Simulation summary

r²SCAN run on Er4Ni2InGe4 in C2/m finished: highest phonon energy = 32 meV
r²SCAN run on TbHg in Pm-3m finished: highest phonon energy = 14 meV